DFT-r2SCAN gives the (001) surface plane of Eu$_2$Rh$_5$B$_4$ (Fmmm) (outermost layer half a plane of Rh, subsurface Eu) an outer atoms move out from slab middle (Rh) of -0.16 Å.
r2SCAN with HSE06 band edges predicts that Si on Cu's site in Y3CuSiS7 (P63) (remark: further charges may be stable) has a zero phonon line (hole capture at charge +1) of 1.60 eV, a relaxation energy (hole capture at charge +1) of 0.39 eV, a mean phonon energy (hole capture at charge +1) of 38 meV, a lower bound on the Huang Rhys factor (hole capture at charge +1) of 10.2, a classical barrier to nonradiative capture (hole capture at charge +1) of 0.92 eV and an emission peak if radiative (hole capture at charge +1) of 1.20 eV.
DFT-r2SCAN predicts that the (101) surface plane of Ba$_2$BiCoO$_6$ (I4/mmm) (outermost layer half a plane of Bi, subsurface BaO$_2$) has a tensile surface stress averaged over directions of 0.6 N/m.
r2SCAN+rVV10 predicts that Cu$_2$CrSe$_4$ (I-42m) has an exfoliation energy of 23.3 meV/Å², an exfoliation energy of 96 meV/atom, a layer ionisation energy of 5.10 eV and a layer electron affinity of 4.83 eV.
r2SCAN with HSE06 band edges gives the point defect Si$_\text{Ga}$ in GaAl$_2$N$_3$ (Cc) (defect formation energy minimized over growth conditions) a formation energy with Fermi level at valence band top (charge +1) of -2.64 eV and a formation energy with Fermi level at valence band top (charge 0) of 1.86 eV.
DFT-r2SCAN gives a random alloy of Al$_{0.75}$Sc$_{0.25}$B$_2$ (P6/mmm) a formation energy of -0.26 eV/atom.
r2SCAN+rVV10 gives Na$_2$MoO$_2$F$_4$·H$_2$O (P2$_1$2$_1$2$_1$) a layer electron affinity of 4.05 eV, a layer thickness between outermost nuclei of 8.90 Å, a layer spacing in the crystal of 9.29 Å and a shortest contact between layers of 1.94 Å.
r2SCAN with HSE06 band edges predicts that the point defect V$_\text{N}$ in tin(II) oxide carbodiimide (Pccn) (μ$_i$ fixed by the host's decomposition phases) has a formation energy with Fermi level in mid gap of 1.78 eV.